cyclo[C(CH$_{2}$CH$_{3}$)(SiCl$_{3}$)CHCHCHCH] adsorbate on the Ru/Si-terminated (110) facet of RuSi (CsCl type) by r²SCAN+rVV10//rev-vdW-DF2 (remark: the same calculation in rev-vdW-DF2 missed its lab check) => adsorbate binding energy (negative = attractive) -1.08 eV, formation energy referenced to gas-phase CH$_{4}$, SiH$_{4}$, HCl and H$_{2}$ 4.39 eV
Hf(NEt2)4 adsorbed on α-cristobalite SiO2(101) with 2.4 OSiMe3 and 2.4 OH per nm², adsorbed without dissociation, 0.61/nm² by HSE06-D3//r²SCAN+rVV10 (remark: not checked against measurements; one of several forms of this termination) => electronic adsorption energy ΔE$_{ads}$, exothermic negative -0.92 eV
InCl$_{3}$ on hydroxylated bixbyite In$_{2}$O$_{3}$(111) with 3.4 bridging OH per nm², adsorbed without dissociation, 0.56/nm² by HSE06-D3//r²SCAN+rVV10 (remark: not checked against measurements; counts from the monomer, though the vapour can be largely dimers) => electronic adsorption energy ΔE$_{ads}$, exothermic negative -2.81 eV
O2 adsorbed on Sc/Si-terminated ScSi(010) (axes c < a < b) by r²SCAN+rVV10//rev-vdW-DF2 (remark: the same calculation in rev-vdW-DF2 missed its lab check; the program warned about an electronic state) => adsorbate binding energy (negative = attractive) -3.98 eV, formation energy relative to H$_{2}$O(g) and H$_{2}$(g) 0.99 eV
H$_{2}$S adsorbed on a bare TiSi$_{2}$ (C54) (001) slab, adsorbed without dissociation, 0.64/nm² by RPA@PBEsol//r²SCAN+rVV10 (remark: not checked against measurements; the thin slab distorts; the surface is metastable, as it has a lower form; at best metastable, as a reacted form is lower in r2SCAN+rVV10) => electronic adsorption energy ΔE$_{ads}$, exothermic negative -0.74 eV
ZrCl4 adsorbed on amorphous InGaZnO4 with 6.9 OH per nm², coverage 0.86 per nm², intact by rev-vdW-DF2//r²SCAN+rVV10 (remark: not checked against measurements; one small patch, and a learned potential made the glass; the surface is metastable, as it has a lower form; a bond of the surface opens) => electronic adsorption energy ΔE$_{ads}$, exothermic negative -2.54 eV
atomic H adsorbed on a free monolayer of MoSe2, coverage 0.66 per nm² by RPBE-D3//r²SCAN+rVV10 (remark: not checked against measurements) => electronic adsorption energy ΔE$_{ads}$, exothermic negative -0.97 eV, adsorption energy referenced to half a gas-phase H$_{2}$ molecule 1.32 eV
CH$_{3}$CH$_{2}$CH$_{3}$/Ru(10$\bar{1}$5) by rev-vdW-DF2 (remark: this method missed its lab check) => adsorbate binding energy (negative = attractive) -0.67 eV, formation energy relative to CH$_{4}$(g) and H$_{2}$(g) 0.67 eV
CH$_{3}$CHCH$_{2}$ adsorbed on CoSi$_{2}$(110) exposing both Co and Si atoms by optB88-vdW//rev-vdW-DF2 (remark: the same calculation in rev-vdW-DF2 missed its lab check) => adsorbate binding energy (negative = attractive) -1.45 eV, formation energy relative to CH$_{4}$(g) and H$_{2}$(g) 1.35 eV
Sn(NMe2)4 adsorbed on TiN(111), with a full layer of O in the places of the next N, adsorbed without dissociation, 1.08/nm² by vdW-DF2 (remark: not checked against measurements; an idealized termination; a bond of the surface opens) => electronic adsorption energy ΔE$_{ads}$, exothermic negative -2.09 eV
C$_{2}$H$_{2}$ on the 2×1 reconstructed Si(100) surface terminated by one Cl per dimer atom, adsorbed without dissociation, 0.85/nm² by HSE06-D3//r²SCAN+rVV10 (remark: not checked against measurements; at best metastable, as a reacted form is lower in r2SCAN+rVV10) => electronic adsorption energy ΔE$_{ads}$, exothermic negative -0.16 eV
adsorbed SiF$_{3}$CH$_{3}$ on the Mo–Si-terminated t-MoSi$_{2}$(110) surface (t = tetragonal) by RPBE//rev-vdW-DF2 (remark: the same calculation in rev-vdW-DF2 missed its lab check) => adsorbate binding energy (negative = attractive) 0.16 eV, formation energy referenced to gas-phase CH$_{4}$, SiH$_{4}$, HF and H$_{2}$ -3.22 eV